{"formula": "rhombohedral ZnCd3STe3", "sg": "R3m", "xc": "r²SCAN", "electron effective mass [mₑ]": 0.11}
{"formula": "rhombohedral AlCl3", "sg": "R-3", "case": "two-dimensional (2D) nanosheet, N = 3 layers", "xc": "r²SCAN+D3(BJ)", "electron effective mass [mₑ]": 1.33}
{"formula": "tetragonal TaRuAu", "sg": "I4mm", "xc": "HSE", "electron effective mass [mₑ]": 0.46}
{"formula": "9R-BaGeO3", "xc": "GGA-PBEsol", "electron effective mass [mₑ]": 0.33}
{"formula": "tetragonal Ag2CuPS4", "sg": "I-4", "xc": "GGA-PBEsol", "electron effective mass [mₑ]": 0.19}
{"formula": "trigonal MnPdPtO6", "sg": "P312", "xc": "TASK", "electron effective mass [mₑ]": 1.21}
{"formula": "orthorhombic ZrF4", "sg": "Ccce", "case": "two-dimensional (2D) nanosheet, 1L nanosheet", "xc": "AM05", "electron effective mass [mₑ]": 2.12}
{"formula": "monoclinic Hf2Ti2SnS10", "sg": "C2/m", "xc": "r²SCAN+rVV10+SOC", "remark": "doubtful", "electron effective mass [mₑ]": 0.74}
{"formula": "cubic MgCuP", "sg": "F-43m", "xc": "r²SCAN", "electron effective mass [mₑ]": 0.44}
{"formula": "monoclinic TaNbSnO6", "sg": "C2", "xc": "GGA-PBEsol", "remark": "doubtful", "electron effective mass [mₑ]": 1.49}
{"formula": "tetragonal Al4PAs2Sb", "sg": "I-42m", "xc": "r²SCAN+rVV10", "electron effective mass [mₑ]": 0.26}
{"formula": "CsPbI2Cl", "sg": "Pmn21", "xc": "GGA-PBEsol", "electron effective mass [mₑ]": 0.60}